compound & space group & case & method & remark & result \\
\hline
H/Si(100)-(2×1) at one H per dimer atom & - & reaction SiCl4 → SiCl3* + Cl* (opening one of the surface's Si-Si bonds), A = 1.18 nm² per cell & r2SCAN+rVV10 & other bonds change too & length of the new Si-Si bond in the product 2.34 Å; length of the new Cl-Si bond in the product 2.07 Å \\
gas-phase reaction Al(N(CH3)2)2(MeCp) → Al(MeCp) + CH3N(CH3)N(CH3)CH3 & - & - & ωB97M-V//PBE0-D3(BJ) & not checked against measurements & reaction enthalpy at 298 K 259.7 kJ mol⁻¹ \\
ordered Hf$_{0.5}$Zr$_{0.5}$O$_2$ & Pc, #7 & carbon-hydrogen pair (C$_\text{O}$–H$_\text{i}$), polar orthorhombic phase, Hf and Zr in alternate (001) planes, charge 0, spin 1/2, on the O site with 2 Hf and 1 Zr at a mean 2.11 Å, about C1 symmetry, nucleus: Hf with 6 O at 2.05 to 2.23 Å, 1 C at 2.29 Å and 1 H at 2.48 Å, 2.29 Å from the atom with the most spin & DD-PBE0 on HSE06 geometries & this charge is never the stable one & local spin population from Voronoi analysis 0.063 electrons \\
the gas-phase reaction ZnMe(OEt) → ZnMe(OH) + C2H4 & - & - & PBE0-D3(BJ) & not checked against measurements & reaction enthalpy at 298 K 61.4 kJ mol⁻¹; entropy of reaction, ΔS$_{rxn}$ (T = 298 K, P = 1 bar) 146 J/(mol K) \\
a free-standing (011) film of 8 cation layers cut from polar orthorhombic (Pca21) ZrO2 & - & polar axis c, with 1 HCl taken up on each face per 38 Å² cell & PBEsol on r2SCAN+rVV10 geometries & not checked against measurements; includes the effect of the field from its faces' net charge; it may have no barrier to the lower form; rough, as the bare film leaves this phase; only metastable & total-energy change on adsorption per HCl added to the pristine slab (negative if stabilizing) -1.188 eV \\
amorphous HfO$_2$ bearing 6.7 OH groups per square nanometer & - & surface Hf atom (bonded to 6 O, and to C of the adsorbate; 3.3 Å below the adsorbate-free surface's top heavy atom) beside intact adsorbed CO, adsorbed at a surface density of 0.84 × 10¹⁴ per cm² & PBEsol ΔSCF on r2SCAN+rVV10 geometries & its lab check passed, but had no case like this; one small patch, and a learned potential made the glass; less sure for a transition metal in a compound & Hf 4f7/2 binding energy shift relative to the substrate peak 0.26 eV \\
gaseous Cl2 & - & name: chlorine & ωB97X-D3(BJ) & - & zero-point energy 0.036 eV; harmonic wavenumber (ω$_e$) 587 cm^-1 \\
amorphous InGaZnO$_4$ with a low mass density of 4.75 g cm⁻³ & - & O atom (of a hydroxyl; neighbours Zn at 1.96 Å (which has 4 O), Zn at 2.02 Å (4 O), In at 2.52 Å (5 O); H at 0.963 Å; 0.96 Å from the defect) at interstitial H (charge +1; as a hydroxyl; nearest metals Zn at 2.6 Å, Zn at 2.6 Å and In at 3.1 Å) & HSE06 ΔSCF on r2SCAN geometries & a learned potential made the glass; without the cell's charged background, about 0.2 eV higher per unit of positive charge & O 1s chemical shift in binding energy, referenced to the average of all O sites in the defect-free film 2.18 eV \\